amorphous MoO3 with 4.1 OH per nm² (a model of molybdenum's native oxide), reaction Mo(MeCp)(CO)2(NO) → Mo(CO)2(NO)* + MeCp* (Mo(MeCp)(CO)2(NO) = dicarbonyl(methylcyclopentadienyl)(nitrosyl)molybdenum), 1.46 nm² cell by optB88-vdW//r²SCAN+rVV10 (remark: r2SCAN+rVV10 missed its lab check on barriers; a lower path may exist; a structure isn't fully relaxed; one patch of a glass that a learned potential made; the saddle may be that of another motion) -> activation barrier (from the adsorbed state) 2.22 eV, transition-state energy (relative to the separated reactants) 0.94 eV
Mo(110), with half a layer of O in threefold hollows (2×1), reaction C4H9S* → C4H9* + S* at a full inhibitor layer of butanethiol (bound by BuSH → C4H9S* + ½ H2; 5.0 per nm²), 1.82 nm² cell by rev-vdW-DF2//r²SCAN+rVV10 (remark: r2SCAN+rVV10 missed its lab check on layers' densities and losses) -> activation barrier 0.94 eV
hydroxylated hexagonal La2O3(0001), with 10.0 OH per nm², reaction O-H* + MoO2Cl2 → O-MoOCl2(OH)*, 1.20 nm² cell by optB88-vdW//r²SCAN+rVV10 (remark: r2SCAN+rVV10 missed its lab check on barriers; a higher saddle may lie on the way; includes a surface proton's move; other bonds change too; the saddle may be that of another motion; the slab has a lower form; the surface has many forms, and lower ones may exist) -> activation barrier (from the adsorbed state) 0.87 eV
a-HfO$_2$ (F coverage: 6.7 nm⁻²), reaction MoCl5 → MoCl4* + Cl*, 1.19 nm² cell by r²SCAN+rVV10 (remark: this method missed its lab check on barriers; a lower path may exist; one patch of a glass that a learned potential made; the slab has a lower form) -> activation barrier (from the adsorbed state) 0.06 eV, transition-state energy (relative to the separated reactants) -1.71 eV
W(110) with a (2×1) overlayer of 0.5 ML O in threefold hollow sites, reaction [C4H9S]* + MoCl5 → Cl* + [C4H9S]MoCl4 at a full inhibitor layer of butanethiol (bound by BuSH → C4H9S* + ½ H2; 5.3 per nm²), 1.70 nm² cell by r²SCAN+rVV10 (remark: not checked against measurements; a higher saddle may lie on the way; an inhibitor lifts off the surface, over an unknown barrier; from a constrained structure, not a true saddle; the adsorbed precursor is ionized, so this holds only at about one per cell) -> activation barrier (from the adsorbed state) 1.53 eV
β-Si3N4(0001) with 6.0 OH and 6.0 NH per nm², carrying the product of Ru(chd)(CO)3 → Ru(chd)(CO)2* + CO, reaction Ru(chd)(CO)2* + H2 → Ru(chd)(CO)2(H2) (which leaves the surface), 1.50 nm² cell by ωB97M-V//r²SCAN+rVV10 (remark: not checked against measurements; the reference surface relaxed to a lower form; the slab has a lower form) -> activation barrier (from the adsorbed state) 0.43 eV, transition-state energy (relative to the separated reactants) 0.33 eV, reaction energy (from the separated reactants to the adsorbed products) -0.36 eV, reaction energy (from the separated reactants to the separated products) 0.27 eV, desorption energy of the gaseous product 0.62 eV
Si(100)-(2×1) with two Cl per dimer, one on each dimer atom, reaction Mo(PhEt)2 → Mo(PhEt)* + PhEt (Mo(PhEt)2 = bis(ethylbenzene)molybdenum), 1.18 nm² cell by HSE06-D3(BJ)//r²SCAN+rVV10 (remark: r2SCAN+rVV10 missed its lab check on barriers; a lower path may exist; an electron probably moves on adsorption; from a constrained structure, not a true saddle; its electronic state is in doubt) -> activation barrier (from the adsorbed state) 2.31 eV
hydroxylated wurtzite ZnO(0001) (5.6 bridging OH/nm²), reaction [C6H6N]* + MoCl5 → Cl* + [C6H6N]MoCl4 at a full inhibitor layer of aniline (bound by aniline + OH* → C6H6N* + H2O; 4.9 per nm²), less one molecule per cell,, 1.44 nm² cell by HSE06-D3(BJ)//r²SCAN+rVV10 (remark: not checked against measurements; from a constrained structure, not a true saddle; its electronic state is in doubt; the adsorbed precursor is ionized, so this holds only at about one per cell; the polar slab has an unscreened field; the reference layer relaxed to a lower form) -> activation barrier (from the adsorbed state) 1.06 eV